Simulation summary

LDA run on SnTe2 (Pa-3), started as Pbca finished: energy relative to the pyrite structure = 0.000 meV/atom